DFT results

HSE06 hybrid DFT run on O-site C with added H close to the a-Al2O3/a-In3GaZn2O8 interface, 0.3 Å into the amorphous Al2O3 from interface 1 (remark: one site in one model; includes a wider rearrangement of the stack; an unsure charge correction; the passivant doesn't stay bonded at the defect; not checked against measurements) finished: Eb(H) referenced to H interstitial 5.3 Å inside a-In3GaZn2O8, bound > 0, EF = EV of a-In3GaZn2O8 = -0.36 eV, binding energy (positive if bound) relative to interstitial H 5.3 Å into the amorphous In3GaZn2O8, Fermi level at mid-gap of amorphous In3GaZn2O8 = -0.36 eV, binding energy relative to interstitial H 5.3 Å into amorphous In3GaZn2O8, bound positive, Fermi level at the amorphous In3GaZn2O8 conduction band edge = -0.30 eV